Q: What does r2SCAN+rVV10 give for cubic BiTe (Fm-3m, #225)?
A: The calculated band gap is 0.0 eV.

Task: estimate the HSE06 result for monoclinic AgZnGaSe3 (Cm, #8).
Answer: calculated band gap 1.1 eV

Task: estimate the HSE06 with spin-orbit coupling result for orthorhombic SiTe (Pnma, #62).
Answer: calculated band gap 0.3 eV
Measurements on SiTe (amorphous) find an optical gap of 1.24 eV (mobility edge to mobility edge transition, pump-probe reflectivity).

Q: What does r2SCAN give for hexagonal Ba2Mn2Bi2O (P6_3/mmc, #194)?
A: The calculated band gap is 0.9 eV.